According to RPBE//rev-vdW-DF2, the reaction SiH3Cl* → SiH3* + Cl* on Si-terminated tetragonal MoSi2(112) precovered with 3.6 (Cp) per nm² (simulation cell of 1.65 nm² in the surface plane) (remark: not checked against measurements; the layer rearranges into a higher form than its reference, and a lower one may exist; the search may have missed a lower arrangement of the layer) has a ΔE_r (each adsorbed species calculated separately) of 0.35 eV.

According to rev-vdW-DF2//r2SCAN+rVV10, the reaction SiH3* → SiH2* + H* (further dissociation; following SiH4 → SiH3* + H*; the grafted Si is bonded to three Cu of the surface) on bare Cu(111) (0.88 nm² cell) (remark: not checked against measurements) has a reaction energy (negative = exothermic) of 0.25 eV and a ΔE_r to the product at the lowest-energy site found of 0.12 eV.

According to r2SCAN+rVV10, the etch step (*NH)(*O)SiF2 + HF(g) → (*NH)SiF3 + *OH (HF breaking the Si-O back bond, with a neighbouring group of the surface as the proton's relay; once the site has reacted with 1 HF) on amorphous Si2N2O with 1.7 NH2, 3.4 OH and 3.4 NH per nm² (at the Si that starts bonded to F at 1.58, F at 1.60, O at 1.62 and N at 1.68 Å, whose 1.62 Å bond breaks, 1.18 nm² cell) (remark: not checked against measurements; its edge-sharing tetrahedra may be unusually reactive; one patch of a glass that a learned potential made; one site of one small amorphous model; the surface is metastable, as it has a lower form) has an energy of reaction (infinitely separated reactants to product) of -0.16 eV.

At the ωB97M-V//r2SCAN+rVV10 level, the etch step (*Ge)3Ge(NH2) + HCl(g) → (*Ge)2GeCl(NH2) + *GeH (HCl breaking the Ge-Ge back bond) on Ge(111), with one H on each top Ge atom (1.25 nm² cell) (remark: not checked against measurements) shows a product energy with respect to the separated reactants of 0.24 eV.